Formula	Space group	Case	Method	Remark	Result
ZnBi2O4	C2/m	-	SevenNet-l3i5 (machine-learned potential)	-	softest optical mode frequency at q = 0 (negative if unstable) -30.14 cm⁻¹
CaY₂Pd	P4/mmm	-	TM	-	calculated band-gap energy 0.00 eV
BeZnTe₂	P4̄m2	neutral Zn vacancy (V_Zn), relative to the pure elements, supercell of 32 atoms	MACE-MPA-0 (machine-learned potential)	-	energy of formation 1.79 eV
LaCuZnGa₂	I4̄m2	-	r²SCAN	-	a-axis length 4.296 Å; lattice parameter c 10.26 Å
SrLaIr	P3m1	Y incorporated on the La sublattice (Y_La), 1 out of 9	mBEEF	-	DOS within ~0.4 eV of EF 0.493 states/eV per atom
MgZnLa₂Sn₂	Immm	-	vdW-DF-C09	-	DOS within ~0.4 eV of EF 0.522 states/eV per atom; energy relative to the composition-weighted average of MgLaSn and ZnLaSn in their I4/mmm forms 0.388 meV per atom
Ba2CuGeSi2	Fmmm	neutral Cu vacancy, 24-atom cell	r2SCAN+SOC	-	DOS within ~0.4 eV of EF 0.357 states/eV per atom
TiGeO₄	Pmc2₁	neutral Ti vacancy (V_Ti), 24-atom supercell	r²SCAN	-	total spin magnetic moment of the cell 2 Bohr magnetons; maximum site-projected spin moment 0.736 Bohr magnetons
CaPd₂Ag₄	I4/mmm	-	r2SCAN+D3(BJ)+SOC	-	DOS within ~0.4 eV of EF 0.313 states/eV per atom
VPt₆Pd	P4/mmm	-	HSE12s	-	average volume per atom 14.6 Å³/atom
Mg₂VO₃	Immm	neutral vanadium vacancy (Vac_V), 48-atom supercell	r²SCAN	-	average outward displacement of the defect's nearest neighbors 0.109 Å; greatest distance moved by any host atom 0.168 Å
CaPS₃	-	C incorporated on the P sublattice (C_P) in a sheet, 1 out of 6	r²SCAN	doubtful: the cell's symmetry or starting geometry may have kept it from a lower structure	CBM depth below vacuum 6.60 eV
SrZn	Pnma	(001) surface, 9.3 Å thick	optB88-vdW	doubtful: it includes the strain energy of another functional's geometry	surface energy σ 0.60 J m⁻²
TiNbMo₆	Amm2	neutral Ti on the Mo site (Ti_Mo) (site 1 of 4), 32-atom supercell	DFT-LDA	-	DOS within ~0.4 eV of EF 0.723 states/eV per atom
InSiTe₃	C2/m	ultrathin sheet, 1-layer	HSE06+D3	-	average nearest-neighbor distance ⟨dNN⟩ 2.562 Å; out-of-plane distance between the outermost atoms 3.774 Å; a-axis length 7.053 Å
PtSSe	-	ultrathin sheet	r²SCAN	-	a-axis length 3.620 Å; out-of-plane distance between the outermost atoms 2.562 Å